Computed values

Crystal, System, Method, Remark, ΔEB(O 1s) with respect to the pristine-film O average [eV]
am-InGaZnO4, "O atom (neighbours Zn at 1.94 Å (which has 5 O), Zn at 2.00 Å (4 O), In at 2.06 Å (5 O), Zn at 2.20 Å (6 O); 3.27 Å from the defect) at an O vacancy holding one H (charge -1; as H on metal; the missing O was bonded to 3 In and 1 Ga; nearest metals In at 2.1 Å, In at 2.3 Å, Ga at 2.4 Å, In at 2.6 Å and Ga at 3.7 Å)", HSE06 ΔSCF on r2SCAN geometries, "not checked against measurements; a learned potential made the glass; metals trap two of the electrons, and in HSE06 such forms are almost never as stable as charge +1; without the cell's charged background, about 0.2 eV higher per unit of positive charge", -0.93